With r²SCAN on r²SCAN+rVV10 geometries, we obtain for an antipolar Pbca HfO₂ (010) slab in vacuum (6 cation layers) (10.0 × 5.2 × 5.0 Å cell setting, +3% equibiaxial strain, adsorbate-free) (remark: not checked against measurements) a surface energy per unit area (mean of both faces, relative to the equally strained crystal) of 1.58 J m⁻², an energy with respect to strain-free monoclinic bulk (P21/c) of 550.0 meV per cation, an energy of the equally strained parent crystal relative to the unstrained bulk monoclinic (P21/c) phase of 111.1 meV per cation and a magnitude of the vacuum potential step across the slab of 0.00 eV.
With PBEsol on r²SCAN+rVV10 geometries, we obtain for a free-standing (100) slab of monoclinic (P21/c) Hf₀.₅Zr₀.₅O₂ with 6 cation layers (Hf and Zr occupying alternate planes, relaxed in-plane cell vectors, as-cleaved areas used, adsorbate-free) (remark: not checked against measurements) a surface energy per unit area (mean of both faces) of 1.69 J m⁻², a relative energy with the bulk monoclinic (P21/c) phase set to zero of 483.4 meV per cation and a magnitude of the vacuum potential step across the slab of 0.00 eV.
With LDA on r²SCAN+rVV10 geometries, we obtain for a T-phase (P42/nmc) ZrO₂ (101) film with 8 layers of metal ions and vacuum on both sides ((a, b, c) = (3.6, 3.6, 5.2) Å for indexing, 2:1 F-for-O exchange on both faces, 4 O replaced per face per 45 Å² cell) (remark: not checked against measurements; it may have no barrier to the lower form; only metastable) a surface energy per unit area (mean of both faces, relative to the crystal and free HF and H2O at 0 K) of -1.05 J m⁻², an energy above the monoclinic bulk (space group P21/c), with HF and H₂O referenced to the free molecules at 0 K of -131.6 meV per cation, an E(products) − E(reactants) per O replaced by 2 F when the clean slab reacts with HF and liberates H₂O of -1.747 eV and a magnitude of the vacuum potential step across the slab of 0.01 eV.
With r²SCAN+rVV10, we obtain for an unsupported 6-cation-layer slab model of the rutile (P42/mnm) TiO₂ (100) surface (cell: 2×2, cell area: 54 Å², H₂O uptake: 5 per face per cell) (remark: this method missed its lab check) a surface energy per unit area (mean of both faces, relative to the crystal and free H2O at 0 K) of -0.47 J m⁻² and an E_ads per H₂O on the clean slab (negative if exothermic) of -1.103 eV.
Calculations on the (211) surface of Al3Ti (space group I4/mmm) (outer planes as cut: Al/Ti/Al/Al at depths of 0.0/0.4/0.8/1.3 Å, axes: 3.8 × 3.8 × 8.6 Å) with r²SCAN+rVV10//rev-vdW-DF2 (remark: not checked against measurements) yield a surface energy per unit area (at mid-range chemical potentials) of 2.20 J m⁻².
With PBEsol on r²SCAN+rVV10 geometries, we obtain for a free-standing (01-11) film of 6 cation layers cut from hexagonal (P-3m1) La2O3 (indexed on a 3.9 × 3.9 × 6.1 Å cell, 2×1 cell, with 1 × (O replaced by 2 F) on each face per 55 Å² cell) (remark: not checked against measurements) a surface energy per unit area (mean of both faces, relative to the crystal and free HF and H2O at 0 K) of -0.15 J m⁻², an energy relative to the bulk hexagonal (P-3m1) phase and free HF and H2O at 0 K of -42.5 meV per cation, an E(products) − E(reactants) per O replaced by 2 F when the clean slab reacts with HF and liberates H₂O of -2.970 eV and a magnitude of the vacuum potential step across the slab of 0.00 eV.
Calculations on free-standing wz-ZnO(112̄0) (bulk space group P6_3mc, thickness of 5 cation layers) (no adsorbates) with LDA on r²SCAN+rVV10 geometries (remark: not checked against measurements) yield a surface energy per unit area (mean of both faces) of 1.22 J m⁻², a ΔE vs. bulk WZ (P63mc) of 444.2 meV per cation and a magnitude of the vacuum potential step across the slab of 0.00 eV.
Calculations on the (210) face of ruthenium monoaluminide (space group Pm3̄m) (off-axis (110), non-reconstructed, step termination of second-lowest PBEsol energy at midpoint μ, min. coordination 8 at Ru, Al deficiency of 0.5 atoms/period after accounting for bulk and terraces) with RPBE on rescaled PBEsol geometries (remark: not checked against measurements) yield a surface energy per unit area (chemical potentials midway between the pure elements' limits) of 2.86 J m⁻².